Simulation summary

Ag4Al in Immm was studied in PBEsol, where its density of states within about 0.2 eV of the Fermi energy equals 0.244 states/eV per atom, its G_Hill equals 32.67 GPa, its E_VRH equals 89.69 GPa, its ν_H equals 0.373, its polycrystalline longitudinal elastic wave velocity v_l equals 4.154 km/s and its shear sound speed (polycrystalline) equals 1.871 km/s.
Pt₅Ag in Cmmm, No. 65 was studied in HISS+SOC, where its density of states within about 0.2 eV of the Fermi energy equals 0.624 states/eV per atom.